DFT results

crystal & symmetry & case & method & calculated band gap E$_{g}$ [eV] \\
\hline
rock-salt ZrC & Fm-3m & +3.38% shear strain between [110] and [001] & r2SCAN & 0.00 \\